First-principles data

β-molybdenum digermanide; DFT-PBEsol; volumetric mass density 9.00 g/cm³; energy relative to competing phases 7 meV/atom; DOS at the Fermi level 0.21 per eV per atom; vs observed: density = 8.91 g/cm³ (β, MoSi2 type, calculated from X-ray cell)
monoclinic MgGa₁₁Nb₃O₂₄ in No. 8; DFT-r2SCAN; volumetric mass density 5.38 g/cm³; energy relative to competing phases 22 meV/atom; cohesion energy 5.40 eV atom⁻¹
orthorhombic Li₂HfPt₃Be₁₂ in No. 44; DFT-PBEsol; volumetric mass density 8.29 g/cm³; energy relative to competing phases -39 meV/atom
trigonal Ca₂FePdH₆ in No. 164; DFT-r2SCAN; volumetric mass density 3.95 g/cm³; energy relative to competing phases 121 meV/atom; cohesion energy 3.14 eV atom⁻¹
orthorhombic titania in No. 59; DFT-r2SCAN; volumetric mass density 3.86 g/cm³; energy relative to competing phases 65 meV/atom; cohesion energy 6.72 eV atom⁻¹; vs observed: TiO2 (phase not stated): density = 4.26 g/cm³, cohesive energy = 6.59 eV per atom (atomization enthalpy at 298 K, from measured heats, thermochemical cycle)
TlCuZnI4 in I222; DFT-r2SCAN; volumetric mass density 5.41 g/cm³; energy relative to competing phases 22 meV/atom; cohesion energy 2.35 eV atom⁻¹
hexagonal MgPtH in No. 187; r²SCAN+rVV10; volumetric mass density 9.89 g/cm³; energy relative to competing phases 297 meV/atom; cohesion energy 3.73 eV atom⁻¹; DOS at the Fermi level 0.26 per eV per atom
hexagonal Al₃BS₆ in No. 173; DFT-r2SCAN; volumetric mass density 2.05 g/cm³; cohesion energy 4.49 eV atom⁻¹
orthorhombic Na₆BP(PO₄)₂ in No. 44; r²SCAN+rVV10; volumetric mass density 2.49 g/cm³; energy relative to competing phases 100 meV/atom; cohesion energy 4.68 eV atom⁻¹
rhombohedral CuNbO₃ in No. 161; DFT-r2SCAN; volumetric mass density 6.12 g/cm³; energy relative to competing phases 79 meV/atom; cohesion energy 5.87 eV atom⁻¹
monoclinic TlTaO₃ in No. 12; DFT-r2SCAN; volumetric mass density 8.62 g/cm³; energy relative to competing phases 17 meV/atom; cohesion energy 6.15 eV atom⁻¹
HfRhIr2 in P4/mmm; DFT-r2SCAN; volumetric mass density 18.22 g/cm³; energy relative to competing phases -2 meV/atom; cohesion energy 7.36 eV atom⁻¹; DOS at the Fermi level 0.68 per eV per atom
monoclinic DyInI₃Br in No. 14; r²SCAN+rVV10; volumetric mass density 5.02 g/cm³; energy relative to competing phases 32 meV/atom
cubic TiAuIn in No. 216; DFT-r2SCAN; volumetric mass density 9.60 g/cm³; energy relative to competing phases 4 meV/atom; cohesion energy 3.89 eV atom⁻¹
tetragonal PtInTaO₆ in No. 102; DFT-r2SCAN; volumetric mass density 9.16 g/cm³; energy relative to competing phases 91 meV/atom; cohesion energy 5.58 eV atom⁻¹
hexagonal Sc₂Zr₃Sb₃ in No. 193; DFT-r2SCAN; volumetric mass density 6.78 g/cm³; cohesion energy 4.90 eV atom⁻¹; DOS at the Fermi level 0.809 per eV per atom